First-principles data

Crystal; Symmetry; Method; Remark; Highest zone-center phonon [cm⁻¹]
TiSb2O6F2; P-3m1; SevenNet-0+D3(BJ) (machine-learned potential); "doubtful: it relaxed to a cell whose proportions differ from the given one's by over 8%; without LO-TO splitting"; 905
V4WIr5; P4/mmm; MACE-MPA-0 (machine-learned potential); without LO-TO splitting; 260